Simulation summary

ordered Hf0.5Zr0.5O2 (space group Pc), hydrogen-silicon pair (H_{i}–Si_{Hf}), polar orthorhombic phase, Hf and Zr in alternate (001) planes, charge +1, atom: O with 1 Hf at 2.01 Å and 2 Zr at 2.03 to 2.13 Å, 1.9 Å from the defect by PBEsol ΔSCF on r2SCAN geometries (remark: such values missed their lab check) => O 1s core-level shift relative to the same site in the perfect crystal -0.33 eV, O 1s core-level shift with respect to the site-averaged pristine bulk value -0.10 eV
amorphous indium zinc oxide with an atomic In:Zn ratio of 2:1, O atom (of a hydroxyl; neighbours Zn at 2.14 Å (which has 5 O), In at 2.17 Å (6 O), In at 2.22 Å (6 O); H at 0.980 Å; 0.98 Å from the defect) at interstitial H (charge +1; as a hydroxyl; nearest metals In at 2.6 Å, In at 2.6 Å, Zn at 2.7 Å, Zn at 2.8 Å and Zn at 3.0 Å) by r2SCAN ΔSCF (remark: a learned potential made the glass; includes a lasting rearrangement of the glass; without the cell's charged background, about 0.2 eV higher per unit of positive charge) => O 1s core-level shift (CLS) from the mean O binding energy in the pristine film 1.87 eV